compound	symmetry	system	functional	remark	total magnetic moment per atom [Bohr magnetons per atom]
MnI3 (manganese iodide)	P63/mcm, no. 193	spins parallel	HSE06	-	1.00
CrMn3P4 (chromium manganese phosphide)	Pm, no. 6	-	r2SCAN	-	0.81
PuO (plutonium oxide)	R-3m, no. 166	+0.8% uniaxial strain along [1-100]	PBEsol	-	0.00
Nb-Ni compound NbNi7	Fm-3m, no. 225	on the lattice of NbRh7	PBEsol	-	0.27
Mn5Fe2Pt3	P4/mmm	-	WC	-	1.87
Co-Cu-Ag compound CoCu4Ag4	I4/mmm, no. 139	-	HISS	not the ground state	0.22
Gd-Ni-Pd-In compound GdNiPd3In	R3m, no. 160	-	r2SCAN	-	1.16
NiVO4 (nickel vanadium oxide)	P2/c, no. 13	at 1.5 GPa	WC	-	0.17
MnPdPtO6 (manganese palladium platinum oxide)	P-31c, no. 163	spins ferromagnetic	rev-vdW-DF2	-	0.33
CrPt6As (chromium platinum arsenide)	P4/mmm, no. 123	-	rSCAN	-	0.51
BaCaMnO4 (barium calcium manganese oxide)	I4mm, no. 107	on the lattice of BaSrMnO4	MS-PBEl	-	0.00
Co-Al compound Co5Al7	Amm2, no. 38	+4.5% shear strain between [100] and [010]	HISS	doubtful: the cells may be in different spin or electronic states, so their differences needn't come from the stated change	0.52
U-Rh-Mg compound U2RhMg8	P4/mmm, no. 123	-	r2SCAN	-	0.65
CrPS3	C2/m, no. 12	-	rev-vdW-DF2	-	0.56
Cr3AgS8	C2/m	-	LDA	-	0.24
ErAlB2O6	R-3, no. 148	-	r2SCANh	-	0.30